{"formula": "rhombohedral RuNiSi₄", "sg": "R-3m", "xc": "DFT-PBEsol", "remark": "doubtful: it includes the strain energy of another functional's geometry", "E_f [eV/atom]": -0.40}
{"formula": "tetragonal Pb₂HfSnO₆", "sg": "P4/m", "xc": "DFT-PBE", "remark": "doubtful: it includes the strain energy of another functional's geometry", "E_f [eV/atom]": -1.98}
{"formula": "cubic PtCuNi", "sg": "F-43m", "xc": "DFT-PBEsol", "E_f [eV/atom]": 0.43}
{"formula": "tetragonal Ba₂ZrVO₆", "sg": "P4/mmm", "xc": "DFT-PBE", "E_f [eV/atom]": -2.98}
{"formula": "cubic perovskite BaGeO₃", "case": "C2/m symmetry prior to optimization", "xc": "WC", "E_f [eV/atom]": -2.27}
{"formula": "cubic HfO2", "sg": "Fm-3m", "xc": "PW91", "remark": "doubtful: it includes the strain energy of another functional's geometry", "E_f [eV/atom]": -3.55, "measured": "HfO2 (phase not stated): formation enthalpy -1094 kJ/mol"}
{"formula": "orthorhombic K₂SnWF₁₂", "sg": "Cmmm", "xc": "DFT (LDA)", "E_f [eV/atom]": -2.89}
{"formula": "rhombohedral ordered In₀.₅Ga₀.₅P₀.₅As₀.₅", "sg": "R3m", "xc": "DFT-PBEsol", "E_f [eV/atom]": -0.22}
{"formula": "tetragonal NaCsSe", "sg": "P4/nmm", "xc": "DFT-PBEsol", "E_f [eV/atom]": -0.80}
{"formula": "Sn6S3SeTe2", "sg": "C2/m", "xc": "rev-vdW-DF2", "E_f [eV/atom]": -0.46}
{"formula": "Lu2ScAlO6", "sg": "P4/mmm", "xc": "LAK", "remark": "doubtful: it includes the strain energy of another functional's geometry", "E_f [eV/atom]": -3.29}
{"formula": "InGa3Al3As7", "sg": "Cm", "xc": "PET-OMAD-S (machine-learned potential)", "E_f [eV/atom]": -0.34}
{"formula": "hexagonal ordered Cd₀.₅Zn₀.₅O", "sg": "P-6m2", "xc": "DFT-PBE", "E_f [eV/atom]": -1.08}
{"formula": "tetragonal NiZnSn₄", "sg": "I4/mcm", "xc": "DFT-PBE", "E_f [eV/atom]": 0.00}
{"formula": "trigonal TaNbN", "sg": "P3m1", "xc": "DFT-PBE", "E_f [eV/atom]": -0.83}
{"formula": "rhombohedral ordered NiGe₀.₂₅Si₀.₇₅", "sg": "R3", "xc": "DFT-PBE", "remark": "doubtful: it includes the strain energy of another functional's geometry", "E_f [eV/atom]": -0.31}
{"formula": "tetragonal ordered Zn₀.₅Hg₀.₅Te", "sg": "P-4m2", "xc": "MACE-MPA-0 (machine-learned potential)", "E_f [eV/atom]": -0.33}
{"formula": "monoclinic SrZrCo₄Ge₄", "sg": "C2/m", "xc": "SevenNet-l3i5 (machine-learned potential)", "E_f [eV/atom]": -0.46}
{"formula": "rhombohedral Zr₃Ta₂Nb₂N₇", "sg": "R3m", "xc": "PET-OMAD-S (machine-learned potential)", "E_f [eV/atom]": -1.50}
{"formula": "Mo2SeTe3", "sg": "P3m1", "xc": "DFT-PBEsol", "remark": "doubtful: it includes the strain energy of another functional's geometry", "E_f [eV/atom]": -0.34}
{"formula": "FeI3", "sg": "P63/mcm", "xc": "rev-vdW-DF2", "E_f [eV/atom]": -0.41}
{"formula": "RuSe2", "sg": "P63/mmc", "xc": "PBE+D3(BJ)", "E_f [eV/atom]": -0.12, "measured": "RuSe2 (Pa-3): formation enthalpy -175.3 kJ/mol (298 K)"}
{"formula": "tetragonal Zr₂Co₂In", "sg": "P4/mbm", "xc": "DFT (LDA)", "remark": "doubtful: it includes the strain energy of another functional's geometry", "E_f [eV/atom]": -0.43}
{"formula": "TiZn₂ Laves phase", "xc": "DFT-PBEsol", "E_f [eV/atom]": -0.20}